Simulation summary

Compound  System  Theory  Remark  Result
reaction H$_2$* → 2 H* on Cl-precovered (8.0 nm⁻²), Si-terminated tetragonal WSi$_2$(112)  lateral cell area: 1.24 nm²  optB88-vdW//rev-vdW-DF2  the same calculation in rev-vdW-DF2 missed its lab check on clean surfaces' barriers; the surface itself rearranges; the layer rearranges into a lower form than its reference; the layer has a lower arrangement that the search missed; may include a further rebuilding of the surface; the products may have a lower form, or attract; the saddle is mainly another motion than the bond's breaking  reverse activation energy relative to the separately adsorbed products 0.39 eV
the reaction HCOOH* → CHOH* + O* on Ru(0001) precovered with 2.0 CH2CHCHCH2 per nm²  1.02 nm² cell  RPBE//rev-vdW-DF2  an adsorbed state may be short-lived  reverse activation energy relative to the separately adsorbed products 0.97 eV
Si$_3$H$_8$(ads) → SiH$_3$SiH$_2$SiH$_2$(ads) + H(ads) on Si-terminated PtSi(011), axes b < a < c, at an F precoverage of 5.1 nm⁻²  lateral cell area: 1.58 nm²  r2SCAN+rVV10//rev-vdW-DF2  the same calculation in rev-vdW-DF2 missed its lab check on clean surfaces' barriers  reverse activation energy relative to the separately adsorbed products 0.42 eV
step Si$_2$H$_6$* → SiH$_3$SiH$_2$* + H* on Cp-precovered CoSi(100) (Co/Si termination, 1.9 Cp nm⁻²)  lateral cell area: 1.56 nm²  RPBE//rev-vdW-DF2  -  reverse activation energy relative to the separately adsorbed products 0.62 eV; transition-state energy referenced to the vapor-phase reactant -0.97 eV
reaction Rh(Cp)* → Rh(cyclo[CCHCHCHCH])* + H* on Si-terminated MnP-type RhSi(011) (axes b < a < c) precovered with 15.2 Si per nm²  lateral cell area: 1.58 nm²  optB88-vdW//rev-vdW-DF2  the same calculation in rev-vdW-DF2 missed its lab check on clean surfaces' barriers; the surface itself rearranges; an adsorbed state may be short-lived  reverse activation energy relative to the separately adsorbed products 2.00 eV
reaction HI* → H* + I* on Ir(111) precovered with 1.9 (Cp) per nm²  lateral cell area: 1.61 nm²  RPBE//rev-vdW-DF2  the layer has a lower arrangement that the search missed; counts from the reactant's rearranged layer; the top may be too high, as its layer is in a higher form than the reactant's; the saddle is mainly another motion than the bond's breaking  reverse activation energy relative to the separately adsorbed products 1.71 eV
elementary step Si$_2$H$_6$(ads) + Cl(ads) → SiH$_3$SiH$_2$(ads) + HCl(ads) on Si-terminated Mo$_3$Si(110) at a precoverage of 8.9 Cl nm⁻²  lateral cell area: 1.35 nm²  rev-vdW-DF2  this method missed its lab check on clean surfaces' barriers; the layer rearranges into a higher form than its reference, and a lower one may exist; the barrier may be too high, as the path starts above the reactants' lowest state; the surface itself rearranges  reverse activation energy relative to the separately adsorbed products 1.18 eV
the reaction CH3CH2I* → CH3CHI* + H* on Mo(110) precovered with 10.7 F per nm²  1.12 nm² cell  RPBE//rev-vdW-DF2  the layer rearranges into a higher form than its reference, and a lower one may exist; an adsorbed state may be short-lived; the layer has a lower arrangement that the search missed  reverse activation energy relative to the separately adsorbed products 1.10 eV
adsorbed SiH$_3$CH$_3$ splitting into adsorbed CH$_3$ and adsorbed SiH$_3$ on the Si-terminated (10$\bar{1}$2) facet of NbSi$_2$, precovered with 3.9 N(CH$_3$)$_2$ nm⁻²  lateral cell area: 1.53 nm²  optB88-vdW//rev-vdW-DF2  the same calculation in rev-vdW-DF2 missed its lab check on clean surfaces' barriers; the surface itself rearranges; the layer rearranges into a higher form than its reference, and a lower one may exist  reverse activation energy relative to the separately adsorbed products 2.32 eV; transition-state energy referenced to the vapor-phase reactant 1.95 eV
reaction Al(CH3)* → Al* + CH3* on Al-terminated Al3Ti(110) precovered with 5.7 Al(CH3) per nm²  lateral cell area: 1.4 nm²  optB88-vdW//rev-vdW-DF2  the same calculation in rev-vdW-DF2 missed its lab check on clean surfaces' barriers; the layer rearranges into a lower form than its reference; the layer has a lower arrangement that the search missed; the barrier may be too high, as the path starts above the reactants' lowest state; the saddle has no imaginary mode on a rigid slab; the search may have missed a lower arrangement of the layer  reverse activation energy relative to the separately adsorbed products 0.67 eV
dissociation of adsorbed NiCl$_2$ into adsorbed NiCl and Cl on Al/Ni-terminated NiAl(110) with 12.8 preadsorbed H atoms per nm²  lateral cell area: 0.94 nm²  RPBE//rev-vdW-DF2  the barrier may be too high, as the path starts above the reactants' lowest state; the saddle has no imaginary mode on a rigid slab; the layer rearranges into a higher form than its reference, and a lower one may exist  reverse activation energy relative to the separately adsorbed products 0.56 eV; transition-state energy referenced to the vapor-phase reactant -1.41 eV; E$_{TS}$(covered) − E$_{TS}$(clean), both relative to the gas phase 0.22 eV
SiH$_3$Cl* → SiH$_3$* + Cl* on F-precovered, Si-terminated tetragonal MoSi$_2$(112) (16.9 F/nm²)  lateral cell area: 1.24 nm²  rev-vdW-DF2  this method missed its lab check on clean surfaces' barriers; the surface itself rearranges; the layer rearranges into a higher form than its reference, and a lower one may exist; the layer has a lower arrangement that the search missed; may include a further rebuilding of the surface  reverse activation energy relative to the separately adsorbed products 1.54 eV
CH$_2$N(ads) → HCN(ads) + H(ads) on θ-CuAl$_2$(001) (Al termination, N precoverage 8.2 nm⁻²)  lateral cell area: 1.46 nm²  rev-vdW-DF2  this method missed its lab check on clean surfaces' barriers; the surface itself rearranges; the layer rearranges into a higher form than its reference, and a lower one may exist; the layer rearranges into a lower form than its reference; the layer has a lower arrangement that the search missed; the search may have missed a lower arrangement of the layer; may include a further rebuilding of the surface  reverse activation energy relative to the separately adsorbed products 0.43 eV
loss of one H atom from adsorbed Si$_2$H$_6$ to the Rh(211) surface, leaving SiH$_3$SiH$_2$* and H*, at a chlorine precoverage of 5.6 atoms per nm²  lateral cell area: 1.07 nm²  RPBE//rev-vdW-DF2  a bond is so stretched that an adsorbate may be little more than its pieces; an adsorbed state may be short-lived; the saddle has no imaginary mode on a rigid slab; the saddle is mainly another motion than the bond's breaking  reverse activation energy relative to the separately adsorbed products 1.24 eV
cleavage of Si$_2$H$_6$* to 2 SiH$_3$* on Ni/Si-terminated NiSi(111) at 1.7 CH$_2$CHCH$_2$ nm⁻² precoverage  lateral cell area: 1.16 nm²  r2SCAN+rVV10//rev-vdW-DF2  the same calculation in rev-vdW-DF2 missed its lab check on clean surfaces' barriers; the saddle has no imaginary mode on a rigid slab; the surface itself rearranges; an earlier saddle may be higher  reverse activation energy relative to the separately adsorbed products 1.58 eV; transition-state energy referenced to the vapor-phase reactant -0.46 eV
the reaction SiH2I2* → SiH2I* + I* on Ni-terminated δ-Ni2Si(100) (axes b < a < c) precovered with 2.9 PF3 per nm²  1.05 nm² cell  rev-vdW-DF2  this method missed its lab check on clean surfaces' barriers; the layer rearranges into a higher form than its reference, and a lower one may exist  reverse activation energy relative to the separately adsorbed products 1.08 eV; transition-state energy referenced to the vapor-phase reactant -1.94 eV; E$_{TS}$(covered) − E$_{TS}$(clean), both relative to the gas phase 0.40 eV